Simulation summary

At the r²SCAN level, Au4CuIn (F-43m) shows a formation energy of 0.11 eV per atom.